Task: estimate the GGA-PBEsol result for rutile TiO2–SnO2 with (100) superlattice ordering (cation planes per layer: 3/3, stress: 0, space group: P2, axes: ideal rutile) (remark: not checked against measurements; undoped rutile TiO2 comes out much too soft).
Answer: average polar displacement of Ti along a 0.000 Å, polar displacement parallel to b averaged over titanium sites 0.000 Å and average c-axis polar displacement of titanium atoms 0.186 Å

Task: estimate the DFT-LDA result for anatase TiO2 with 1 Dy for Ti and 1 interstitial H in 8 formula units (lowest arrangement found, stress-free, space group P1, the ideal anatase cell's axes a ≤ b) (remark: not checked against measurements; includes local shifts around the defects).
Answer: average polar displacement of Ti along a 0.020 Å, polar displacement parallel to b averaged over titanium sites 0.034 Å and average c-axis polar displacement of titanium atoms 0.045 Å